DFT results

- amorphous Y0.8P0.2O1.7 on 4H-SiC: r2SCAN with hybrid band edges (remark: a learned potential made the glass; this method failed a lab check: barrier for electrons) electron barrier from 4H-SiC into Y0.8P0.2O1.7 0.914 eV
- vertical ZrSe2/WSSe heterostructure of monolayers: r2SCAN+rVV10 with HSE06 band edges (remark: this method failed a lab check: barrier for holes) hole barrier from WSSe into ZrSe2 0.711 eV
- P63/mmc Nb2AlC(0001) on P63mc ZnO(10-10): r2SCAN+rVV10 (remark: this method failed a lab check: work of separation) work of separation 3.21 J/m^2
- cubic Ir(111) on top of cubic BaTe(100): r2SCAN+rVV10 (remark: this method failed a lab check: work of separation) work of separation 1.47 J/m^2
- wolframite-type indium tantalate: TASK theoretical difference between the minimum direct gap and the fundamental gap with the TASK functional 0.19 eV
- cubic BaMoO3(111) on top of rhombohedral MgPdF6(0001): r2SCAN+rVV10 minimum interfacial distance 1.92 angstrom, interface dipole (ID) -4.18 eV
- film of orthorhombic SrSn(010) on trigonal GaPO4(10-12): r2SCAN+rVV10 with HSE06 band edges (remark: this method failed a lab check: a barrier's change between two metals on one substrate) Schottky barrier height for electrons 2.91 eV, Schottky barrier height for holes 3.80 eV
- film of orthorhombic perovskite NaMgF3(010) on hexagonal ZnO(11-20): r2SCAN+rVV10 with HSE06 band edges hole barrier from NaMgF3 into ZnO -3.52 eV, electron barrier from ZnO into NaMgF3 3.57 eV
- film of orthorhombic Rb2Se3(010) on cubic SrO(100): r2SCAN+rVV10 with HSE06 band edges hole barrier from Rb2Se3 into SrO 0.638 eV, electron barrier from SrO into Rb2Se3 -2.59 eV
- CaZrO3(001) covered by Ir(111): r2SCAN+rVV10 with HSE06 band edges Schottky barrier height for electrons 2.33 eV
- cubic Mg2Ge(111) on top of InSe(0001) [P63/mmc]: r2SCAN+rVV10 work of separation 0.361 J/m^2, minimum interfacial distance 2.95 angstrom, interface dipole (ID) -0.742 eV
- α-Ti3AlC2(0001) on top of hexagonal Ti2AlC(0001): r2SCAN+rVV10 work of separation 4.71 J/m^2, minimum interfacial distance 2.87 angstrom, Φ(Ti3AlC2) − Φ(Ti2AlC) -0.449 eV
- chalcopyrite BeSiAs2, (101) slab: r²SCAN E_surf 1.07 J/m^2
- single-layer SnS2 in contact with NbSe2: r2SCAN+rVV10 with HSE06 band edges (remark: this method failed a lab check: a barrier's change between two contacts, against spectra) Schottky barrier height for electrons 0.763 eV, Schottky barrier height for holes 1.70 eV
- cubic PdCu3(100) on top of rhombohedral Al2O3(11-23): r2SCAN+rVV10 minimum interfacial distance 2.08 angstrom, interface dipole (ID) 0.843 eV
- film of fcc Cu(111) on hexagonal MgTe(10-10): r2SCAN+rVV10 with HSE06 band edges (remark: this method failed a lab check: a barrier's change between two metals on one substrate) Schottky barrier height for electrons 1.48 eV, Schottky barrier height for holes 1.64 eV
- film of hexagonal BeO(10-10) on rhombohedral MgPdF6(11-20), coincidence cell 3: r2SCAN+rVV10 with HSE06 band edges hole barrier from BeO into MgPdF6 1.97 eV, electron barrier from MgPdF6 into BeO 7.33 eV
- Sc6Co2Si in Immm: r²SCAN formation energy from the elements -0.33 eV per atom
- BiRu/amorphous HfO2: r²SCAN (remark: a learned potential made the glass; this method failed a lab check: effective work function on HfO₂) WF_eff 4.40 eV
- Sb3Pt/amorphous ZrO2: r2SCAN with HSE06 band edges (remark: a learned potential made the glass; doubtful) Schottky barrier height for holes 3.23 eV
- film of tetragonal InGaSb2(100) [zincblende (110)] on hexagonal BaAgSb(10-10): r2SCAN+rVV10 with HSE06 band edges hole barrier from InGaSb2 into BaAgSb -0.408 eV, electron barrier from BaAgSb into InGaSb2 -0.650 eV
- cubic ZnSe2(100) on top of cubic SrSe(100): r2SCAN+rVV10 work of separation 0.523 J/m^2, minimum interfacial distance 3.14 angstrom, interface dipole (ID) 0.423 eV
- Pm-3m SrTiO3(110) on F-43m GaAs(110): r2SCAN+rVV10 with HSE06 band edges hole barrier from SrTiO3 into GaAs -3.25 eV, electron barrier from GaAs into SrTiO3 -1.22 eV [measured: the interface of GaAs with SrTiO3: valence band offset 2.5 eV (GaAs's edge is the higher, film, oxide grown by MBE, XPS), conduction band offset 0.6 eV (in size, film, MBE oxide, XPS)]
- La2AlSb4 in P-4m2: r2SCAN+rVV10 volume 29.3 Å^3/atom
- tetragonal Ba2OTe(001) on top of monoclinic ZrSe3(001): r2SCAN+rVV10 work of separation 0.332 J/m^2, minimum interfacial distance 3.54 angstrom, interface dipole (ID) -0.525 eV
- cubic TiRu(111) on top of monoclinic YNbO4(010): r2SCAN+rVV10 minimum interfacial distance 2.03 angstrom, interface dipole (ID) 0.214 eV
- bcc Na(100) on top of hexagonal Hf(10-11): r2SCAN+rVV10 work of separation 1.26 J/m^2, minimum interfacial distance 3.21 angstrom, Φ(Na) − Φ(Hf) -1.34 eV
- vertical MgI2/WS2 heterostructure of monolayers: r2SCAN+rVV10 with HSE06 band edges electron barrier from WS2 into MgI2 1.30 eV
- Fm-3m VH2(111) on I-42m Cu2HgSiTe4(001): r2SCAN+rVV10 with HSE06 band edges (remark: this method failed a lab check: a barrier's change between two metals on one substrate) Schottky barrier height for electrons 0.237 eV, Schottky barrier height for holes 0.457 eV
- corundum-structured Al2O3(11−20) covered by Ag(001): r2SCAN+rVV10 (remark: this method failed a lab check: a work of adhesion's change between two substrates) work of separation 0.900 J/m^2, adhesion work (no more than twice the surface energy of the metal) 0.897 J/m^2, Young–Dupré contact angle 108 degrees [measured: Ag on Al2O3: work of adhesion 0.435 J/m² (polycrystal, solid metal, sintered at 700 C in H2)]
- cubic ErNiSb(110) on top of orthorhombic MgB7(011): r2SCAN+rVV10 work of separation 2.57 J/m^2, minimum interfacial distance 2.03 angstrom, interface dipole (ID) -1.25 eV
- film of bcc Mo(110) on trigonal SrMg2Sb2(0001): r2SCAN+rVV10 with HSE06 band edges (remark: this method failed a lab check: a barrier's change between two metals on one substrate) Schottky barrier height for electrons 0.112 eV, Schottky barrier height for holes 1.18 eV